First-principles data

According to DFT (PBEsol), monoclinic Ir₃CuAl₄ (#10) has an atomic volume of 13.5 Å^3/atom.
According to DFT (PBEsol), monoclinic BaAl₂ZrO₆ (#14) (+2.4% (001) biaxial strain) has an atomic volume of 13.9 Å^3/atom.